Crystal  Space group  Case  Theory  Remark  Result
amorphous HfO2 bearing 6.7 OH groups per square nanometer  -  F atom (bonded to W; accepting an H bond from O; one of 4 alike) of intact adsorbed WF6, adsorption density 0.84 nm⁻²  r²SCAN+rVV10  one small patch, and a learned potential made the glass; partly dissociated, with a bond stretched by over 18%; a bond of the surface opens  length of the F–W bond 1.94 Å; r(H···A) as hydrogen-bond acceptor from O–H 1.63 Å; perpendicular height above the outermost heavy atom of the adsorbate-free substrate 0.4 Å
HfO4Zr  No. 2  C-on-Hf substitution, atomically ordered alloy  DD-RSH-CAM  this charge state isn't settled  C–O nearest-neighbour bond length for charge 0 1.25 Å; C off-site displacement, q = 0 1.33 Å; C–O nearest-neighbour bond length for charge -2 1.31 Å; C off-site displacement, q = -2 0.96 Å